{"compound": "F on strained Si(111) (ε = +1%)", "method": "DFT (PBEsol)", "ΔE_graft [eV per site]": -0.813}
{"compound": "⅓ CN + ⅓ F + ⅓ P on the C face of 3C-SiC(111) at −1.5% strain", "method": "VASP (PBE)", "ΔE_graft [eV per site]": 0.696, "surface ionization potential [eV]": 9.05, "electron affinity χs [eV]": 7.81}